Simulation summary

Zr3Zn4In2 in C2/m, (010) surface, 4.4 Å film / DFT-HSE06 / computed energy gap 0.0 eV
hexagonal Ni₆Ge₂Si (10-10) in P-62m, hexagonal, 22.2 Å slab / HSE12s / computed energy gap 0.0 eV